First-principles data

compound	symmetry	case	functional	remark	result
electron-impact fragmentation of SbO2 gas into the cation SbO⁺ and the atomic anion O⁻	-	-	CCSD(T)//ωB97X-D3(BJ)	not checked against measurements	0 K thermochemical limit for the reaction 9.58 eV
amorphous SiO2 with 4.1 OH per nm²	-	H2O adsorbed on a full inhibitor layer of HCOOH (bound by HCOOH + OH* → CHO2* + H2O; 4.1 per nm²), 1.45 nm² cell	r²SCAN+rVV10	one patch of a glass that a learned potential made; the reference surface relaxed to a lower form; the slab has a lower form	shortest hydrogen–oxygen distance, from the molecule to the surface 1.99 angstrom; net Bader charge of the adsorbed molecule 0.01 e
[010]-tilt symmetric (107) grain boundary in MoSi2 (C11b structure)	-	-	DFT (r2SCAN)	not checked against measurements	excess energy of the grain boundary per unit area 2.127 J/m^2; area-normalized excess volume 0.28 angstrom
ClF3 adsorbed on bare monoclinic HfO2(-111)	-	coverage 0.76 per nm², reacted: split into FCl (on O) and 2 × F (on Hf), 2 Cl-F bonds opened	HSE06-D3//r²SCAN+rVV10	not checked against measurements; other products may be lower	reactive adsorption energy from the gas (negative if exothermic) -3.77 eV
Mg in place of one Ti atom 1.3 Å below the Al-terminated Al3Ti(110) surface	-	-	rev-vdW-DF2	-	signed vertical distance of Mg above the clean slab's top atoms -0.84 angstrom; Mg offset from the lattice site 0.41 angstrom; minimum Mg–Al interatomic distance 2.76 angstrom; net charge on magnesium (Bader partitioning) 1.42 e; maximum displacement of the host atoms 0.24 angstrom
Mo (110), bare	-	H2 adsorbed on a full inhibitor layer of methoxytrimethylsilane (bound by SiMe3(OMe) → SiC4H11O* + ½ H2; 2.6 per nm²), surface cell area 1.54 nm²	r²SCAN+rVV10	this method missed its lab check on layers' densities and losses; the adsorbed molecule has a nearly broken bond	ΔE_ads for the molecularly adsorbed state (negative = stable) -0.50 eV
Al–CH3CH(CH2)CH3 bond cleavage in Al(CH3CH(CH2)CH3)(Cp)* to give Al(Cp)* and CH3CH(CH2)CH3* on the Al/Ir-terminated (110) surface of IrAl	-	-	harmonic transition-state theory on rev-vdW-DF2	this method missed its lab check on barriers; no saddle, as the path falls straight to the products	log10 of the forward rate constant in s⁻¹ at 200 °C 0.3; log10 of the forward rate constant in s⁻¹ at 300 °C 2.7; log10 of the forward rate constant in s⁻¹ at 400 °C 4.3; log10 of the backward rate constant in site⁻¹ s⁻¹ at 300 °C and unit coverages 4.0
hexagonal Mg2Ni	P6222	r2SCAN structure	DFT (r2SCAN)	-	⟨v_F⟩ 5.07 ×10⁵ m/s